First-principles data

r2SCAN gives tetragonal Ba2BiO4 in I4/mmm a ΔHf of -2.23 eV atom⁻¹.
r2SCAN predicts that tetragonal CErFe2Ge2 in P4/mmm has a modulus of rigidity (G) of 72 GPa and a modulus of elasticity in tension of 183 GPa.
DD-RSH-CAM with spin-orbit coupling gives trigonal Al3GeLiSb2 in P3m1 a calculated minimum direct energy gap less the fundamental gap with the dielectric-dependent range-separated hybrid DD-RSH-CAM of 0.68 eV.
r2SCAN predicts that tetragonal Ba2Nb5O12Ti3 in P4mm has a bulk modulus B of 190 GPa.